Computed values

niobium manganese iron germanide Nb4MnFeGe (P2/m) by r2SCAN -> net magnetic moment μ 0.00 Bohr magnetons per atom
Bi2CuAlS5 (Immm) by r2SCAN+rVV10 -> volume 23.0 Å3/atom
Sc2S3 (discandium trisulfide) (Fddd) by r2SCAN -> ΔH_f -2.20 eV per atom [experimental value: formation enthalpy = -1171.5 kJ/mol, or -2.4284 eV/atom (298 K)]
lanthanum aluminum oxide La2AlO4 (P2_1/c) by r2SCAN -> ΔH_f -3.30 eV per atom